DFT results

r²SCAN+rVV10 gives Co_1 on Rh(100) an adatom–Rh bond length (shortest) at the lowest-barrier diffusion transition state of 2.33 Å, a transition-state height above the clean surface's topmost atom, for the lowest-barrier hop of 1.86 Å, a Bader charge at the transition state for the most favourable hop of 0.36 e and a magnitude of the adatom's Hirshfeld spin moment at the transition state of the lowest-barrier hop of 2.35 μ_B.